Computed values

compound  space group  case  functional  remark  near-Fermi-level density of states (DOS, window half-width ≈ 0.2 eV) [states/eV per atom]
trigonal CrMoN4W2  P3m1, no. 156  (10-10) in-plane biaxial strain of +2%  DFT (LDA)  doubtful  0.501
orthorhombic Ge4NbTi  F222, no. 22  at p = 20 GPa  DFT-PBEsol  -  0.262